formula; symmetry; case; functional; remark; result
Ni2Pd4In; Cmmm, no. 65; -; PBEsol; -; "mass per unit volume 11.13 g/cm^3; energy above the lowest-energy combination of other phases 48 meV atom⁻¹; N(E_F) 0.85 per eV per atom"
Ag4TeO5; P-1, no. 2; -; r²SCAN; -; "mass per unit volume 7.65 g/cm^3; energy above the lowest-energy combination of other phases 13 meV atom⁻¹; crystal binding energy relative to isolated atoms 3.33 eV per atom"
TaNb2; I4/mmm; (101) surface; r²SCAN; -; E_vac − E_F 3.64 eV
Cu2NiO3; C2/c; -; r2SCAN+U; -; formation energy per atom -0.92 eV per atom
VRhGa2; R-3m, no. 166; -; r²SCAN; -; "largest site-resolved magnetic moment 1.73 μ_B; J_s 0.00 T; Fermi-level spin polarization magnitude 0.00 %; lowest energy among non-FM spin configurations, referenced to FM -31 meV per magnetic atom"
BeAl2GeO6; Pna21; no spin; HSE06; -; theoretical band gap E_g 6.51 eV
K2NaAs; P63/mmc, no. 194; (10-10) facet; r2SCAN+rVV10; -; E_surf 0.32 J/m2
Mn2O(PO4); C2/c, no. 15; -; r2SCAN+U; -; theoretical band gap E_g 1.02 eV
Cu3Be2O5; Pmmm, no. 47; -; r2SCAN+U; -; compression modulus 187 GPa
NaRuO(AsO4); C2/c; -; r²SCAN; -; formation energy per atom -1.47 eV per atom
Ti3TaC; C2/m, no. 12; -; r²SCAN; -; formation energy per atom -0.35 eV per atom
Ag2RuCO2F6; P-1; -; r2SCANh; the magnetic order is undecided; "largest site-resolved magnetic moment 1.20 μ_B; J_s 0.00 T; lowest energy among non-FM spin configurations, referenced to FM 0.0 meV per magnetic atom"